Computed values

baddeleyite-type hafnium(IV) oxide, N dopant on an O site, at the O site with 3 Hf neighbors (average distance 2.08 Å), spin moment 1 μB in the +2 charge state and 0 μB in the +1 charge state, with the +2 charge state in a metastable structure / HISS (remark: one charge is never the lowest (negative U); the host also self-traps holes; such barriers missed their lab check, and real ones can be far lower) / classical capture barrier from the configuration-coordinate curves (hole capture at charge +1): 0.09 eV / Marcus capture barrier (hole capture at charge +1): 0.08 eV